First-principles data

Compound  Space group  Case  Functional  Remark  Result
hydroxylated α-Al2O3(0001) (15.3 bridging OH/nm²)  -  O atom (in a molecule with no bond to the surface; bonded to H and C; accepting an H bond from O, donating an H bond to O) of intact adsorbed 2,2,6,6-tetramethyl-3,5-heptanedione (enol), coverage 0.73 × 10¹⁴ cm⁻²  r²SCAN ΔSCF on r²SCAN+rVV10 geometries  not checked against measurements  core-level O 1s binding-energy shift (relative to O bonded to H and C in gaseous Hthd) -0.21 eV; initial-state part of the O 1s shift (relative to O bonded to H and C in gaseous Hthd) 0.58 eV; final-state (screening) part of the O 1s shift (relative to O bonded to H and C in gaseous Hthd) -0.79 eV
amorphous In-Ga-O with In:Ga = 1:2  -  O atom (of a hydroxyl; neighbours Ga at 1.91 Å (which has 5 O), Ga at 2.07 Å (5 O), In at 2.31 Å (6 O); H at 1.003 Å; 1.0 Å from the defect) at interstitial H (charge +1; as a hydroxyl; nearest metals Ga at 2.3 Å, Ga at 2.5 Å, Ga at 2.6 Å, In at 2.8 Å and In at 2.9 Å)  r2SCAN meta-GGA  not checked against measurements; a learned potential made the glass; without the cell's charged background, about 0.2 eV higher per unit of positive charge; with the core hole its sign may differ  initial-state chemical shift of the O 1s binding energy from its mean in the defect-free film 1.13 eV; initial-state contribution to the O 1s binding energy shift, referenced to the same atom with no defect present 1.62 eV
H-terminated Ge(111) (one H per surface Ge atom)  -  etch step (*Ge)GeH3 + HF(g) → *GeH + GeH3F(g) (HF breaking the last Ge-Ge back bond), 1.25 nm² surface cell  transition-state theory on RPBE//r²SCAN+rVV10  r2SCAN+rVV10 missed its lab check on barriers  log₁₀ of the barrier-crossing rate (s⁻¹ per free site) from the gas phase at 25 °C and 1 Torr -26.2; log₁₀ of the barrier-crossing rate (s⁻¹ per free site) from the gas phase at 250 °C and 1 Torr -13.8; log₁₀ of the barrier-crossing rate (s⁻¹ per free site) from the gas phase at 600 °C and 1 Torr -7.2
gaseous Ti(OMe)4(AsH3)⁻  -  doublet, in loosely held pieces, anion of: (arsine)tetramethoxotitanium  ωB97X-D3(BJ)  -  stockholder (Hirshfeld) charge on Ti 0.48 e; spin population (Hirshfeld) of the titanium atom 0.89
non-crystalline In–Ga–Zn oxide with [In]:[Ga]:[Zn] = 2:1:2  -  O atom (bonded to 1 In, 1 Ga and 2 Zn; 3.06 Å from the defect) at an O vacancy (charge 0; the missing O was bonded to 2 In and 1 Ga; nearest metals In at 1.5 Å, In at 2.0 Å, Ga at 2.1 Å, Ga at 3.2 Å and Zn at 3.4 Å)  HSE06 on r²SCAN geometries  such values missed their lab check; a learned potential made the glass  NQCC C_Q for ¹⁷O 3.05 MHz
non-crystalline In–Ga–Zn oxide with [In]:[Ga]:[Zn] = 10:1:1  -  O atom (bonded to 3 In; to 3 In and 1 Zn without the defect; 2.15 Å from the defect) at an O vacancy with one H 3.6 Å away (charge -1; as H on metal; the missing O was bonded to 3 In and 1 Zn; the metals nearest to the vacant site are In at 1.7 Å, In at 2.0 Å, In at 2.3 Å, In at 3.5 Å and In at 3.9 Å)  r2SCAN meta-GGA  such values missed their lab check; a learned potential made the glass; it may ionize in a larger cell; metals trap two of the electrons, and in HSE06 such forms are almost never as stable as charge +1  NQCC C_Q for ¹⁷O 4.83 MHz; electric field gradient asymmetry parameter 0.52
α-cristobalite SiO2(101) surface with 4.9 single silanols/nm²  -  etch step (*CH2)SiF3 + H2O(g) → *CH3 + SiF3(OH)(g) (H2O breaking the last Si-C back bond), 1.63 nm² surface cell  r²SCAN+rVV10  -  length of the new carbon–hydrogen bond in the reaction product 1.09 Å
gallium nitride  P6_3mc  ordered substitutional alloy with B occupying 1/8 of the Ga sites, WZ structure, P3m1 Ga7BN8 cell, charge state q = 0, tension ∥ [0001], other σij = 0  RPBE  -  σ_true (tension, ε = 1%) 3.34 GPa; σ_true (tension, ε = 2.5%) 8.28 GPa; σ_true (tension, ε = 5%) 15.7 GPa; σ_true (tension, ε = 6.2%) 18.7 GPa; σ_true (tension, ε = 7.5%) 21.2 GPa; σ_true (tension, ε = 8.1%) 21.4 GPa
zinc-blende Si0.5Ge0.5  -  defect pair of a missing silicon atom and tin substituting for germanium (v_Si–Sn_Ge), an ordered alloy, charge -1, spin 1/2, about Cs symmetry, nucleus: Si with 4 Ge at 2.39 to 2.40 Å, 7.14 Å from the atom with the most spin, mean of 2 alike  DD-PBE0 on HSE06 geometries  sensitive to the k-mesh  atomic spin population (Voronoi partitioning) 0.012 electrons
amorphous Ga-Zn-O with Ga:Zn = 1:1  -  Zn atom (bonded to 4 O at 1.91 to 2.07 Å), undefected host, quenched structure no. 5  LAK on r²SCAN geometries  such values missed their lab check; a learned potential made the glass  C_Q(⁶⁷Zn) -23.0 MHz
pristine copper (100) substrate  -  O atom (in CO; bonded to C) of reacted Mo(CO)6 (split into C5MoO5 (on Cu) and CO (on Cu)), coverage 0.99 × 10¹⁴ cm⁻²  r²SCAN+rVV10  other products may be lower  bonded O–C distance 1.19 Å; z coordinate relative to the highest non-hydrogen atom of the slab without adsorbate 2.4 Å
monoclinic IGZO  P2/m  defect pair of hydrogen at an interstitial site and nitrogen substituting for oxygen (H_i–N_O), cations ordered, O site, first shell of 2 Ga + 2 Zn with mean distance 2.03 Å, m_tot = 1 μB at q = +1 and 0 μB at q = 0, metastable (not lowest-energy) state at q = 0  HSE06 + one-dimensional multiphonon theory  one charge is never the lowest (negative U); the pair isn't bound at some charges; near or past the s-wave limit, so it only shows fast capture; depends on where the coupling is taken; such values missed their lab check badly, and real capture can be far faster  hole capture cross-section σp at room temperature via direct multiphonon emission, defect charge q = 0 before capture 1.8e-14 cm²; hole capture cross-section σp at 150 K via direct multiphonon emission, defect charge q = 0 before capture 1.9e-14 cm²; hole capture cross-section σp at 450 K via direct multiphonon emission, defect charge q = 0 before capture 1.8e-14 cm²; nonradiative hole capture coefficient at room temperature, direct multiphonon emission, for a centre initially in charge state 0 1.5e-07 cm³/s; thermal activation energy of σp near 300 K, hole capture by the defect in charge state 0 0.00 eV
polar orthorhombic (Pca21) HfO2 with Nd on 6.25% of the cation sites and compensating vacancies on 1.56% of the O sites  -  (111) film at -2% biaxial strain, one quasi-random Hf30Nd2O63 cell, lowest unconstrained path found for polarization reversal in 32 formula units  DFT (PBEsol)  not checked against measurements  activation barrier for ferroelectric switching 29.9 meV per formula unit
diffusion of the interstitial C along the Σ3 (112)[1-10] symmetric tilt grain boundary in fluorite CoSi2  -  -  RPBE  not checked against measurements; some host atoms leave their sites in the lowest form; the defect's lowest form includes an antisite, and might come apart  ΔE_seg (reference: same defect in bulk CoSi2, negative = segregation favored) -0.75 eV
tetragonal TaTiN2  I4_1/amd  beryllium diffusion via vacancies, ordered alloy, substitutional on the N site, paired with a N vacancy  PBEsol on r²SCAN geometries  the same calculation in r2SCAN missed its lab check; diffusion in real samples may be far faster  Q with thermal equilibrium vacancies (relative to N2) 4.51 eV
hexagonal molybdenum phosphide  P-6m2  indium substituting for molybdenum (In_Mo), chemical-potential range limited by precipitation of the pure elements or by vacancies forming spontaneously, without other compounds as competing phases  optB86b-vdW on r²SCAN geometries  not checked against measurements  solution energy of In under Mo-rich conditions, relative to bulk In 4.17 eV; solution energy of In under P-rich conditions, relative to bulk In 2.80 eV